Relaxed structures from a DFT study of the etch step (*N)(*O)2Si(NH2) + HF(g) + H2O(g) → (*N)(*O)SiF(NH2) + *OH + H2O(g) (HF breaking the Si-O back bond, with H2O as the proton's relay) on amorphous Si2N2O with 1.7 NH2, 3.4 OH and 3.4 NH per nm²

They can include metastable forms, forms that only their symmetry keeps from distorting, and reference structures, such as a clean host or a free molecule. Many lattices were held, and may come from another functional. Learned potentials proposed many of the starting structures, and made any amorphous part.

A slab (1 F, 27 H, 38 N, 19 O and 35 Si atoms), relaxed in r2SCAN+rVV10 with the first 43 atoms held:
120
Lattice="10.922 0 0 0.0679 10.7905 0 0 0 27.5" pbc="T T F"
H 0.708 9.594 6
H 10.115 7.177 6.79
N 0.896 10.101 6.853
H 7.609 5.787 6.981
H 4.85 7.588 7.139
H 3.106 3.447 7.18
H 0.412 4.178 7.151
H 6.426 8.573 7.28
H 3.903 5.499 7.486
H 7.761 3.693 7.649
O 9.733 1.228 7.785
H 4.053 0.94 7.923
N 7.094 8.241 7.956
Si 10.594 10.637 7.956
N 2.712 3.195 8.079
Si 4.576 6.609 8.206
Si 7.427 6.565 8.23
Si 10.137 7.73 8.165
N 9.49 9.339 8.226
N 7.232 0.273 8.261
Si 1.631 9.395 8.302
H 3.095 9.39 8.338
N 7.762 3.069 8.437
Si 1.142 3.917 8.402
H 6.286 0.528 8.525
Si 8.35 1.501 8.583
N 0.922 7.84 8.628
Si 3.59 1.934 8.909
Si 7.85 9.495 8.861
N 6.018 6.035 9.082
N 8.939 6.819 9.06
N 0.775 10.541 9.269
N 3.588 7.161 9.469
O 0.424 2.97 9.571
N 1.164 5.246 9.554
Si 1.85 6.815 9.665
O 4.874 2.335 9.835
O 2.588 1.441 10.069
Si 8.107 3.356 10.133
N 8.503 1.684 10.305
N 9.365 4.446 10.44
Si 9.002 6.091 10.548
Si 0.161 4.258 10.594
Si 1.454 0.443 10.608
N 7.647 9.665 10.621
Si 6.157 5.464 10.724
N 6.685 3.828 10.957
Si 3.833 7.187 11.191
Si 7.761 0.545 11.266
Si 5.559 2.569 11.297
O 10.333 6.611 11.293
N 2.102 7.263 11.346
O 2.444 10.039 11.274
N 7.52 6.315 11.362
O 4.796 5.9 11.498
N 0.419 1.043 11.881
N 6.267 1.12 11.998
Si 1.797 8.785 12.069
N 0.124 9.112 12.074
O 4.388 8.384 12.15
O 4.574 3.375 12.285
N 0.424 4.019 12.32
Si 7.953 9.221 12.337
Si 10.416 7.644 12.554
N 8.791 10.737 12.55
Si 10.461 10.618 12.683
Si 0.823 2.413 12.87
Si 7.996 6.41 12.993
N 8.813 7.913 12.974
N 2.44 2.218 13.321
Si 5.915 0.19 13.488
N 6.642 9.34 13.464
Si 3.651 3.379 13.587
Si 10.757 5.081 13.695
N 8.996 5.169 13.725
N 0.367 6.747 13.694
N 2.295 8.692 13.721
Si 3.969 8.992 13.669
N 4.302 10.695 13.768
O 3.151 4.825 14.098
N 6.813 6.391 14.196
O 10.885 2.149 14.263
O 10.723 10.474 14.311
Si 3.237 1.139 14.443
Si 6.413 8.024 14.668
O 6.577 1.027 14.759
O 6.845 3.685 14.804
Si 1.363 7.682 14.779
N 4.351 2.448 14.867
Si 7.715 5.046 14.915
N 4.763 8.199 14.944
Si 0.326 0.882 15.243
N 0.588 4.582 15.156
Si 5.972 2.437 15.388
H 4.209 7.488 15.422
N 2.001 0.721 15.542
H 0.336 3.671 15.508
Si 2.232 5.02 15.468
H 10.782 9.114 15.48
N 2.338 6.688 15.78
O 0.456 8.468 15.886
O 7.348 8.253 16.013
H 7.788 7.435 16.32
H 2.268 0.171 16.353
H 6.862 0.149 16.457
H 3.383 3.436 16.507
N 8.267 5.402 16.493
H 9.273 5.43 16.625
H 9.581 0.637 16.716
O 10.483 0.966 16.667
O 2.782 4.164 16.728
H 2.217 6.933 16.759
H 6.986 9.525 17.019
N 6.076 2.553 17.077
F 4.281 0.154 17.204
H 7.808 4.995 17.297
O 6.755 10.448 17.28
H 5.288 10.634 17.282
H 6.98 2.58 17.528
H 5.44 1.985 17.623

A slab (1 F, 27 H, 38 N, 19 O and 35 Si atoms), relaxed in r2SCAN+rVV10 with the first 43 atoms held:
120
Lattice="10.922 0 0 0.0679 10.7905 0 0 0 27.5" pbc="T T F"
H 0.708 9.594 6
H 10.115 7.177 6.79
N 0.896 10.101 6.853
H 7.609 5.787 6.981
H 4.85 7.588 7.139
H 3.106 3.447 7.18
H 0.412 4.178 7.151
H 6.426 8.573 7.28
H 3.903 5.499 7.486
H 7.761 3.693 7.649
O 9.733 1.228 7.785
H 4.053 0.94 7.923
N 7.094 8.241 7.956
Si 10.594 10.637 7.956
N 2.712 3.195 8.079
Si 4.576 6.609 8.206
Si 7.427 6.565 8.23
Si 10.137 7.73 8.165
N 9.49 9.339 8.226
N 7.232 0.273 8.261
Si 1.631 9.395 8.302
H 3.095 9.39 8.338
N 7.762 3.069 8.437
Si 1.142 3.917 8.402
H 6.286 0.528 8.525
Si 8.35 1.501 8.583
N 0.922 7.84 8.628
Si 3.59 1.934 8.909
Si 7.85 9.495 8.861
N 6.018 6.035 9.082
N 8.939 6.819 9.06
N 0.775 10.541 9.269
N 3.588 7.161 9.469
O 0.424 2.97 9.571
N 1.164 5.246 9.554
Si 1.85 6.815 9.665
O 4.874 2.335 9.835
O 2.588 1.441 10.069
Si 8.107 3.356 10.133
N 8.503 1.684 10.305
N 9.365 4.446 10.44
Si 9.002 6.091 10.548
Si 0.161 4.258 10.594
Si 1.453 0.444 10.61
N 7.658 9.66 10.621
Si 6.159 5.47 10.726
N 6.688 3.832 10.954
Si 3.83 7.191 11.192
Si 7.772 0.539 11.261
Si 5.558 2.581 11.288
O 10.329 6.615 11.294
N 2.098 7.261 11.347
O 2.437 10.033 11.274
N 7.523 6.314 11.368
O 4.8 5.911 11.499
N 0.433 1.045 11.893
N 6.258 1.112 11.961
Si 1.784 8.78 12.068
N 0.111 9.108 12.082
O 4.379 8.392 12.153
O 4.572 3.393 12.264
N 0.412 4.016 12.326
Si 7.962 9.21 12.334
Si 10.404 7.638 12.564
N 8.793 10.733 12.557
Si 10.469 10.623 12.696
Si 0.847 2.419 12.882
Si 7.98 6.389 13.013
N 8.801 7.899 12.992
N 2.466 2.242 13.335
Si 5.894 0.176 13.408
N 6.637 9.343 13.447
Si 3.692 3.405 13.595
Si 10.721 5.065 13.712
N 0.345 6.734 13.704
N 2.28 8.689 13.721
Si 3.95 9.001 13.668
N 8.95 5.136 13.756
N 4.309 10.708 13.76
O 3.151 4.844 14.093
N 6.764 6.384 14.183
O 10.917 2.146 14.278
O 10.739 10.481 14.32
Si 3.27 1.172 14.459
O 6.718 1.075 14.628
Si 6.386 8.019 14.652
Si 1.347 7.674 14.781
N 4.386 2.474 14.861
O 6.728 3.659 14.931
Si 7.616 4.996 14.932
N 4.742 8.214 14.946
H 7.338 0.518 15.243
N 0.578 4.578 15.164
Si 0.356 0.883 15.262
H 4.191 7.484 15.401
N 2.04 0.709 15.544
H 0.33 3.67 15.53
Si 2.225 5.018 15.46
H 10.807 9.146 15.481
Si 5.903 2.288 15.673
N 2.327 6.686 15.784
O 0.453 8.473 15.889
O 7.337 8.278 15.986
H 2.276 0.113 16.33
H 7.814 7.46 16.258
H 7.862 9.727 16.384
F 5.202 0.912 16.495
H 3.325 3.391 16.471
N 8.226 5.519 16.465
O 8.074 10.705 16.459
H 9.23 5.453 16.598
H 9.62 0.595 16.698
O 10.535 0.941 16.685
O 2.787 4.16 16.716
H 2.182 6.921 16.762
H 7.385 0.286 17.105
N 6.629 2.633 17.187
H 7.304 3.363 17.327
H 7.739 5.313 17.327
H 6.3 2.207 18.038

A slab (1 F, 27 H, 38 N, 19 O and 35 Si atoms), relaxed in r2SCAN+rVV10 with the first 43 atoms held:
120
Lattice="10.922 0 0 0.0679 10.7905 0 0 0 27.5" pbc="T T F"
H 0.708 9.594 6
H 10.115 7.177 6.79
N 0.896 10.101 6.853
H 7.609 5.787 6.981
H 4.85 7.588 7.139
H 3.106 3.447 7.18
H 0.412 4.178 7.151
H 6.426 8.573 7.28
H 3.903 5.499 7.486
H 7.761 3.693 7.649
O 9.733 1.228 7.785
H 4.053 0.94 7.923
N 7.094 8.241 7.956
Si 10.594 10.637 7.956
N 2.712 3.195 8.079
Si 4.576 6.609 8.206
Si 7.427 6.565 8.23
Si 10.137 7.73 8.165
N 9.49 9.339 8.226
N 7.232 0.273 8.261
Si 1.631 9.395 8.302
H 3.095 9.39 8.338
N 7.762 3.069 8.437
Si 1.142 3.917 8.402
H 6.286 0.528 8.525
Si 8.35 1.501 8.583
N 0.922 7.84 8.628
Si 3.59 1.934 8.909
Si 7.85 9.495 8.861
N 6.018 6.035 9.082
N 8.939 6.819 9.06
N 0.775 10.541 9.269
N 3.588 7.161 9.469
O 0.424 2.97 9.571
N 1.164 5.246 9.554
Si 1.85 6.815 9.665
O 4.874 2.335 9.835
O 2.588 1.441 10.069
Si 8.107 3.356 10.133
N 8.503 1.684 10.305
N 9.365 4.446 10.44
Si 9.002 6.091 10.548
Si 0.161 4.258 10.594
Si 1.455 0.443 10.61
N 7.656 9.659 10.616
Si 6.155 5.464 10.723
N 6.684 3.829 10.956
Si 3.833 7.19 11.187
Si 7.763 0.542 11.263
Si 5.553 2.574 11.301
O 10.336 6.612 11.285
N 2.102 7.263 11.345
O 2.447 10.036 11.27
N 7.517 6.315 11.367
O 4.799 5.907 11.502
N 0.437 1.045 11.893
N 6.255 1.108 11.967
O 4.389 8.39 12.139
Si 1.799 8.785 12.069
N 0.128 9.115 12.086
O 4.585 3.403 12.299
N 0.438 4.011 12.318
Si 7.962 9.206 12.324
N 8.796 10.726 12.547
Si 10.42 7.643 12.55
Si 10.469 10.625 12.7
Si 0.863 2.409 12.881
Si 7.987 6.403 12.999
N 8.818 7.901 12.974
N 2.486 2.22 13.331
N 6.638 9.305 13.431
Si 5.938 0.178 13.457
Si 3.678 3.39 13.619
Si 10.75 5.077 13.671
N 8.992 5.158 13.706
N 0.374 6.739 13.679
N 2.308 8.683 13.718
Si 3.979 8.994 13.658
N 4.332 10.693 13.771
O 3.148 4.805 14.194
N 6.843 6.398 14.249
O 0.028 2.151 14.284
O 10.74 10.493 14.327
Si 3.297 1.152 14.448
O 6.683 0.986 14.66
Si 6.418 8.041 14.675
Si 1.369 7.67 14.767
N 4.426 2.452 14.868
N 4.761 8.193 14.939
Si 7.797 5.088 14.98
O 6.944 3.705 15.05
H 7.371 0.538 15.195
N 0.514 4.595 15.156
Si 0.381 0.887 15.27
H 4.197 7.478 15.4
H 10.825 9.151 15.448
N 2.069 0.677 15.524
H 0.246 3.691 15.519
Si 2.144 4.994 15.52
Si 5.713 2.971 15.841
N 2.32 6.675 15.797
O 0.456 8.468 15.862
O 7.321 8.326 16.037
H 2.278 0.039 16.284
H 7.799 7.529 16.347
N 8.442 5.554 16.501
H 9.451 5.685 16.502
H 5.174 5.178 16.627
H 7.928 9.785 16.553
O 10.589 0.96 16.701
O 8.199 10.729 16.673
H 9.681 0.585 16.763
O 2.487 4.093 16.806
H 2.113 6.921 16.762
N 5.152 4.216 16.948
F 6.176 1.93 16.973
H 3.46 4.035 17.015
H 7.447 0.362 17.206
H 8.176 5.03 17.324
H 5.535 4.173 17.884

A slab (1 F, 27 H, 38 N, 19 O and 35 Si atoms), relaxed in r2SCAN+rVV10 with the first 43 atoms held:
120
Lattice="10.922 0 0 0.0679 10.7905 0 0 0 27.5" pbc="T T F"
H 0.708 9.594 6
H 10.115 7.177 6.79
N 0.896 10.101 6.853
H 7.609 5.787 6.981
H 4.85 7.588 7.139
H 3.106 3.447 7.18
H 0.412 4.178 7.151
H 6.426 8.573 7.28
H 3.903 5.499 7.486
H 7.761 3.693 7.649
O 9.733 1.228 7.785
H 4.053 0.94 7.923
N 7.094 8.241 7.956
Si 10.594 10.637 7.956
N 2.712 3.195 8.079
Si 4.576 6.609 8.206
Si 7.427 6.565 8.23
Si 10.137 7.73 8.165
N 9.49 9.339 8.226
N 7.232 0.273 8.261
Si 1.631 9.395 8.302
H 3.095 9.39 8.338
N 7.762 3.069 8.437
Si 1.142 3.917 8.402
H 6.286 0.528 8.525
Si 8.35 1.501 8.583
N 0.922 7.84 8.628
Si 3.59 1.934 8.909
Si 7.85 9.495 8.861
N 6.018 6.035 9.082
N 8.939 6.819 9.06
N 0.775 10.541 9.269
N 3.588 7.161 9.469
O 0.424 2.97 9.571
N 1.164 5.246 9.554
Si 1.85 6.815 9.665
O 4.874 2.335 9.835
O 2.588 1.441 10.069
Si 8.107 3.356 10.133
N 8.503 1.684 10.305
N 9.365 4.446 10.44
Si 9.002 6.091 10.548
Si 0.161 4.258 10.594
Si 1.453 0.443 10.61
N 7.657 9.655 10.618
Si 6.158 5.464 10.725
N 6.687 3.827 10.954
Si 3.833 7.181 11.19
Si 7.771 0.533 11.254
Si 5.568 2.566 11.288
O 10.333 6.611 11.293
N 2.102 7.26 11.347
O 2.443 10.036 11.275
N 7.52 6.307 11.374
O 4.792 5.89 11.495
N 0.424 1.043 11.886
N 6.264 1.102 11.954
O 4.398 8.375 12.146
Si 1.793 8.781 12.07
N 0.122 9.109 12.081
O 4.611 3.368 12.309
N 0.413 4.021 12.324
Si 7.96 9.212 12.337
N 8.794 10.733 12.547
Si 10.412 7.64 12.56
Si 10.466 10.618 12.694
Si 0.824 2.417 12.871
Si 7.982 6.399 13.016
N 8.809 7.903 12.979
N 2.452 2.233 13.301
Si 5.92 0.186 13.438
N 6.646 9.345 13.457
Si 3.659 3.392 13.588
Si 10.738 5.076 13.711
N 0.36 6.743 13.702
N 2.302 8.684 13.717
Si 3.975 8.984 13.661
N 4.315 10.695 13.745
N 8.973 5.156 13.758
O 3.151 4.832 14.097
N 6.808 6.413 14.23
O 10.916 2.15 14.275
O 10.726 10.481 14.317
Si 3.24 1.136 14.392
O 6.607 1.075 14.657
Si 6.423 8.056 14.701
Si 1.364 7.679 14.78
N 4.346 2.45 14.879
O 6.821 3.734 15.014
Si 7.722 5.099 15.004
N 4.763 8.225 14.957
N 0.586 4.582 15.16
Si 0.342 0.882 15.262
Si 5.968 2.401 15.386
H 4.223 7.495 15.423
N 2.037 0.677 15.497
Si 2.226 5.021 15.469
H 10.796 9.128 15.502
H 0.316 3.691 15.551
H 7.786 0.309 15.832
N 2.342 6.687 15.783
O 0.484 8.484 15.892
O 7.347 8.33 16.034
H 2.31 10.769 16.205
H 3.346 3.401 16.437
H 7.777 7.509 16.361
N 8.308 5.545 16.534
O 8.132 0.03 16.7
O 10.57 0.956 16.695
O 2.784 4.142 16.71
H 9.313 5.562 16.66
H 8 9.862 16.695
H 9.651 0.581 16.778
H 2.219 6.926 16.762
N 6.046 2.198 17.111
H 6.839 1.628 17.412
H 7.815 5.202 17.358
H 5.216 1.76 17.501
H 6.183 3.588 17.827
F 6.305 4.485 18.224

A slab (1 F, 27 H, 38 N, 19 O and 35 Si atoms), relaxed in r2SCAN+rVV10 with the first 43 atoms held:
120
Lattice="10.922 0 0 0.0679 10.7905 0 0 0 27.5" pbc="T T F"
H 0.708 9.594 6
H 10.115 7.177 6.79
N 0.896 10.101 6.853
H 7.609 5.787 6.981
H 4.85 7.588 7.139
H 3.106 3.447 7.18
H 0.412 4.178 7.151
H 6.426 8.573 7.28
H 3.903 5.499 7.486
H 7.761 3.693 7.649
O 9.733 1.228 7.785
H 4.053 0.94 7.923
N 7.094 8.241 7.956
Si 10.594 10.637 7.956
N 2.712 3.195 8.079
Si 4.576 6.609 8.206
Si 7.427 6.565 8.23
Si 10.137 7.73 8.165
N 9.49 9.339 8.226
N 7.232 0.273 8.261
Si 1.631 9.395 8.302
H 3.095 9.39 8.338
N 7.762 3.069 8.437
Si 1.142 3.917 8.402
H 6.286 0.528 8.525
Si 8.35 1.501 8.583
N 0.922 7.84 8.628
Si 3.59 1.934 8.909
Si 7.85 9.495 8.861
N 6.018 6.035 9.082
N 8.939 6.819 9.06
N 0.775 10.541 9.269
N 3.588 7.161 9.469
O 0.424 2.97 9.571
N 1.164 5.246 9.554
Si 1.85 6.815 9.665
O 4.874 2.335 9.835
O 2.588 1.441 10.069
Si 8.107 3.356 10.133
N 8.503 1.684 10.305
N 9.365 4.446 10.44
Si 9.002 6.091 10.548
Si 0.161 4.258 10.594
Si 1.453 0.445 10.609
N 7.653 9.66 10.622
Si 6.16 5.466 10.727
N 6.687 3.829 10.956
Si 3.834 7.185 11.189
Si 7.766 0.54 11.26
Si 5.563 2.57 11.29
O 10.334 6.612 11.288
N 2.103 7.262 11.346
O 2.444 10.04 11.275
N 7.523 6.31 11.375
O 4.797 5.899 11.498
N 0.421 1.046 11.882
N 6.264 1.111 11.972
O 4.395 8.383 12.145
Si 1.793 8.784 12.065
N 0.121 9.111 12.067
O 4.585 3.377 12.284
N 0.412 4.022 12.323
Si 7.959 9.217 12.34
Si 10.416 7.642 12.551
N 8.793 10.737 12.551
Si 10.464 10.618 12.682
Si 0.818 2.421 12.874
Si 7.992 6.407 13.015
N 8.816 7.91 12.979
N 2.443 2.23 13.303
Si 5.918 0.193 13.459
N 6.65 9.348 13.469
Si 3.656 3.39 13.579
Si 10.743 5.071 13.713
N 0.362 6.742 13.692
N 2.296 8.687 13.716
Si 3.969 8.989 13.659
N 8.975 5.159 13.762
N 4.309 10.696 13.755
O 3.145 4.834 14.083
N 6.815 6.421 14.224
O 10.893 2.143 14.267
O 10.734 10.465 14.308
Si 3.241 1.145 14.402
O 6.605 1.058 14.693
Si 6.412 8.053 14.695
Si 1.366 7.671 14.775
N 4.346 2.45 14.859
O 6.744 3.746 14.929
N 4.754 8.216 14.949
Si 7.687 5.067 14.969
N 0.615 4.566 15.138
Si 0.342 0.877 15.23
Si 5.96 2.391 15.417
H 4.205 7.489 15.41
N 2.026 0.697 15.513
Si 2.24 5.019 15.464
H 10.788 9.106 15.485
H 7.758 0.305 15.83
H 0.189 3.903 15.774
N 2.354 6.689 15.78
O 0.476 8.471 15.889
O 7.322 8.31 16.05
H 2.239 0.017 16.237
H 7.68 7.477 16.42
H 3.24 3.34 16.48
N 8.229 5.44 16.547
H 9.234 5.565 16.627
H 8.026 9.787 16.595
O 8.242 10.745 16.643
H 9.584 0.469 16.688
O 10.504 0.921 16.659
O 2.838 4.187 16.724
H 2.206 6.925 16.757
N 6.084 2.137 17.08
H 10.316 2.328 17.24
H 7.944 4.813 17.29
F 10.196 3.269 17.443
H 6.716 1.449 17.463
H 5.691 2.751 17.774

A slab (1 F, 27 H, 38 N, 19 O and 35 Si atoms), relaxed in r2SCAN+rVV10 with the first 43 atoms held:
120
Lattice="10.922 0 0 0.0679 10.7905 0 0 0 27.5" pbc="T T F"
H 0.708 9.594 6
H 10.115 7.177 6.79
N 0.896 10.101 6.853
H 7.609 5.787 6.981
H 4.85 7.588 7.139
H 3.106 3.447 7.18
H 0.412 4.178 7.151
H 6.426 8.573 7.28
H 3.903 5.499 7.486
H 7.761 3.693 7.649
O 9.733 1.228 7.785
H 4.053 0.94 7.923
N 7.094 8.241 7.956
Si 10.594 10.637 7.956
N 2.712 3.195 8.079
Si 4.576 6.609 8.206
Si 7.427 6.565 8.23
Si 10.137 7.73 8.165
N 9.49 9.339 8.226
N 7.232 0.273 8.261
Si 1.631 9.395 8.302
H 3.095 9.39 8.338
N 7.762 3.069 8.437
Si 1.142 3.917 8.402
H 6.286 0.528 8.525
Si 8.35 1.501 8.583
N 0.922 7.84 8.628
Si 3.59 1.934 8.909
Si 7.85 9.495 8.861
N 6.018 6.035 9.082
N 8.939 6.819 9.06
N 0.775 10.541 9.269
N 3.588 7.161 9.469
O 0.424 2.97 9.571
N 1.164 5.246 9.554
Si 1.85 6.815 9.665
O 4.874 2.335 9.835
O 2.588 1.441 10.069
Si 8.107 3.356 10.133
N 8.503 1.684 10.305
N 9.365 4.446 10.44
Si 9.002 6.091 10.548
Si 0.161 4.258 10.594
Si 1.452 0.445 10.608
N 7.65 9.662 10.623
Si 6.159 5.465 10.725
N 6.687 3.829 10.955
Si 3.834 7.185 11.188
Si 7.766 0.542 11.264
Si 5.563 2.571 11.292
O 10.332 6.612 11.292
N 2.103 7.263 11.346
O 2.442 10.04 11.275
N 7.521 6.311 11.373
O 4.796 5.899 11.497
N 0.416 1.045 11.877
N 6.27 1.12 11.987
O 4.399 8.382 12.142
Si 1.792 8.784 12.066
N 0.12 9.111 12.073
O 4.586 3.387 12.28
N 0.414 4.023 12.322
Si 7.957 9.218 12.342
Si 10.413 7.643 12.556
N 8.792 10.737 12.552
Si 10.463 10.619 12.688
Si 0.82 2.417 12.864
Si 7.989 6.406 13.01
N 8.811 7.909 12.98
N 2.446 2.229 13.284
Si 5.925 0.196 13.475
N 6.651 9.347 13.474
Si 3.653 3.39 13.572
Si 10.748 5.078 13.707
N 0.362 6.745 13.697
N 2.3 8.688 13.714
Si 3.973 8.988 13.655
N 4.314 10.693 13.746
N 8.984 5.165 13.752
O 3.148 4.831 14.091
N 6.813 6.405 14.225
O 10.911 2.152 14.269
O 10.734 10.48 14.309
Si 3.241 1.141 14.382
O 6.586 1.05 14.734
Si 6.412 8.043 14.692
N 4.349 2.443 14.839
Si 1.365 7.681 14.775
O 6.841 3.701 14.931
N 4.756 8.212 14.947
Si 7.715 5.066 14.966
Si 0.348 0.883 15.249
N 0.589 4.584 15.161
Si 5.949 2.423 15.421
H 4.205 7.488 15.41
N 2.039 0.688 15.491
H 0.324 3.686 15.541
Si 2.232 5.02 15.465
H 10.803 9.136 15.488
N 2.342 6.689 15.776
O 0.474 8.481 15.885
H 7.632 0.324 15.984
O 7.324 8.293 16.047
H 2.251 0.016 16.222
H 7.729 7.466 16.384
H 3.428 3.47 16.497
N 8.273 5.467 16.532
H 9.278 5.558 16.637
H 7.965 9.732 16.609
O 10.57 0.949 16.683
O 2.788 4.162 16.719
O 8.191 10.688 16.718
H 9.677 0.541 16.754
H 2.211 6.927 16.755
N 5.931 2.411 17.108
H 7.877 5.002 17.339
H 5.199 1.887 17.57
H 6.766 2.347 17.682
H 7.901 0.589 18.102
F 7.828 1.16 18.874

A slab (1 F, 27 H, 38 N, 19 O and 35 Si atoms), relaxed in r2SCAN+rVV10 with the first 43 atoms held:
120
Lattice="10.922 0 0 0.0679 10.7905 0 0 0 27.5" pbc="T T F"
H 0.708 9.594 6
H 10.115 7.177 6.79
N 0.896 10.101 6.853
H 7.609 5.787 6.981
H 4.85 7.588 7.139
H 3.106 3.447 7.18
H 0.412 4.178 7.151
H 6.426 8.573 7.28
H 3.903 5.499 7.486
H 7.761 3.693 7.649
O 9.733 1.228 7.785
H 4.053 0.94 7.923
N 7.094 8.241 7.956
Si 10.594 10.637 7.956
N 2.712 3.195 8.079
Si 4.576 6.609 8.206
Si 7.427 6.565 8.23
Si 10.137 7.73 8.165
N 9.49 9.339 8.226
N 7.232 0.273 8.261
Si 1.631 9.395 8.302
H 3.095 9.39 8.338
N 7.762 3.069 8.437
Si 1.142 3.917 8.402
H 6.286 0.528 8.525
Si 8.35 1.501 8.583
N 0.922 7.84 8.628
Si 3.59 1.934 8.909
Si 7.85 9.495 8.861
N 6.018 6.035 9.082
N 8.939 6.819 9.06
N 0.775 10.541 9.269
N 3.588 7.161 9.469
O 0.424 2.97 9.571
N 1.164 5.246 9.554
Si 1.85 6.815 9.665
O 4.874 2.335 9.835
O 2.588 1.441 10.069
Si 8.107 3.356 10.133
N 8.503 1.684 10.305
N 9.365 4.446 10.44
Si 9.002 6.091 10.548
Si 0.161 4.258 10.594
Si 1.454 0.443 10.608
N 7.652 9.66 10.62
Si 6.158 5.465 10.725
N 6.687 3.829 10.955
Si 3.832 7.184 11.189
Si 7.764 0.541 11.263
Si 5.565 2.567 11.294
O 10.332 6.614 11.291
N 2.1 7.261 11.347
O 2.441 10.037 11.277
N 7.521 6.312 11.369
O 4.796 5.899 11.497
N 0.423 1.043 11.882
N 6.268 1.113 11.984
O 4.386 8.383 12.146
Si 1.794 8.782 12.07
N 0.123 9.112 12.093
O 4.593 3.382 12.287
N 0.418 4.025 12.32
Si 7.957 9.215 12.336
N 8.794 10.732 12.548
Si 10.413 7.64 12.558
Si 10.462 10.624 12.693
Si 0.833 2.422 12.857
Si 7.988 6.407 13.007
N 8.812 7.908 12.981
N 2.454 2.232 13.296
Si 5.928 0.191 13.482
N 6.643 9.336 13.458
Si 3.67 3.387 13.587
Si 10.736 5.069 13.706
N 8.971 5.156 13.746
N 0.358 6.736 13.7
N 2.295 8.682 13.723
Si 3.968 8.99 13.662
N 4.31 10.691 13.758
O 3.147 4.829 14.093
N 6.806 6.409 14.211
O 10.905 2.171 14.252
O 10.724 10.5 14.326
Si 3.245 1.144 14.402
O 6.6 1.023 14.726
Si 6.406 8.047 14.673
Si 1.36 7.67 14.776
N 4.351 2.444 14.87
O 6.744 3.714 14.863
Si 7.671 5.038 14.936
N 4.751 8.205 14.946
Si 0.332 0.923 15.248
N 0.581 4.58 15.164
Si 5.979 2.367 15.421
H 4.209 7.468 15.397
H 10.871 9.197 15.375
N 2.02 0.717 15.506
Si 2.226 5.01 15.463
H 0.305 3.69 15.553
N 2.324 6.679 15.79
O 0.441 8.501 15.854
O 7.323 8.279 16.034
H 2.242 0.108 16.286
H 3.307 3.354 16.413
H 7.611 7.417 16.401
N 8.202 5.378 16.528
H 9.204 5.503 16.63
O 10.528 1.06 16.668
O 2.812 4.141 16.702
H 8.366 9.316 16.727
H 2.213 6.92 16.769
H 9.79 0.444 16.86
N 6.123 2.255 17.094
H 7.864 4.769 17.265
O 9.019 9.792 17.307
H 9.76 9.182 17.426
H 6.602 1.512 17.591
H 5.566 2.818 17.718
H 8.147 10.524 18.411
F 7.47 0.291 18.895

A slab (1 F, 25 H, 38 N, 18 O and 35 Si atoms), relaxed in r2SCAN+rVV10 with the first 43 atoms held:
117
Lattice="10.922 0 0 0.0679 10.7905 0 0 0 27.5" pbc="T T F"
H 0.708 9.594 6
H 10.115 7.177 6.79
N 0.896 10.101 6.853
H 7.609 5.787 6.981
H 4.85 7.588 7.139
H 3.106 3.447 7.18
H 0.412 4.178 7.151
H 6.426 8.573 7.28
H 3.903 5.499 7.486
H 7.761 3.693 7.649
O 9.733 1.228 7.785
H 4.053 0.94 7.923
N 7.094 8.241 7.956
Si 10.594 10.637 7.956
N 2.712 3.195 8.079
Si 4.576 6.609 8.206
Si 7.427 6.565 8.23
Si 10.137 7.73 8.165
N 9.49 9.339 8.226
N 7.232 0.273 8.261
Si 1.631 9.395 8.302
H 3.095 9.39 8.338
N 7.762 3.069 8.437
Si 1.142 3.917 8.402
H 6.286 0.528 8.525
Si 8.35 1.501 8.583
N 0.922 7.84 8.628
Si 3.59 1.934 8.909
Si 7.85 9.495 8.861
N 6.018 6.035 9.082
N 8.939 6.819 9.06
N 0.775 10.541 9.269
N 3.588 7.161 9.469
O 0.424 2.97 9.571
N 1.164 5.246 9.554
Si 1.85 6.815 9.665
O 4.874 2.335 9.835
O 2.588 1.441 10.069
Si 8.107 3.356 10.133
N 8.503 1.684 10.305
N 9.365 4.446 10.44
Si 9.002 6.091 10.548
Si 0.161 4.258 10.594
Si 1.466 0.433 10.606
N 7.646 9.651 10.597
Si 6.158 5.45 10.726
N 6.68 3.817 10.95
Si 7.765 0.528 11.236
Si 3.833 7.148 11.185
O 2.47 10.023 11.248
Si 5.568 2.553 11.304
O 10.35 6.593 11.278
N 2.106 7.246 11.347
N 7.517 6.285 11.405
O 4.777 5.843 11.489
N 0.448 1.033 11.889
N 6.271 1.092 11.945
N 0.151 9.106 12.047
O 4.409 8.333 12.138
Si 1.818 8.778 12.053
N 0.429 4.017 12.316
Si 7.963 9.212 12.299
O 4.686 3.275 12.445
Si 10.441 7.638 12.53
N 8.801 10.728 12.505
Si 10.462 10.603 12.651
Si 0.837 2.415 12.874
N 8.841 7.92 12.924
Si 8.006 6.416 13.042
Si 5.895 0.184 13.406
N 2.448 2.22 13.35
N 6.624 9.355 13.371
Si 3.999 8.969 13.638
Si 3.739 3.278 13.734
Si 10.809 5.089 13.695
N 0.414 6.751 13.672
N 2.324 8.684 13.705
N 4.27 10.681 13.704
N 9.06 5.245 13.816
O 10.863 2.134 14.245
O 3.3 4.75 14.222
O 10.653 10.435 14.286
Si 3.131 1.05 14.437
N 6.995 6.595 14.388
O 6.525 0.948 14.725
Si 6.49 8.219 14.732
Si 1.408 7.668 14.756
N 4.804 8.261 14.956
N 4.246 2.277 15.062
N 0.677 4.56 15.12
Si 0.227 0.851 15.218
Si 8.123 5.581 15.276
H 4.318 7.486 15.404
H 10.825 9.112 15.422
N 1.888 0.614 15.514
H 0.384 3.674 15.505
Si 2.294 5.005 15.512
N 2.376 6.686 15.772
Si 5.491 1.443 15.878
O 7.25 4.388 15.905
O 0.468 8.447 15.853
O 7.311 8.747 16.038
H 2.14 0.02 16.297
H 9.849 6.892 16.284
H 7.584 3.669 16.443
H 7.929 8.075 16.397
H 4.968 10.003 16.43
N 8.967 6.435 16.499
H 9.42 0.676 16.593
O 10.348 0.932 16.622
H 3.323 3.414 16.605
H 2.287 6.955 16.746
N 4.791 0.166 16.764
O 2.779 4.187 16.826
F 6.263 2.303 16.975
H 8.993 6.046 17.431
H 4.868 0.194 17.77
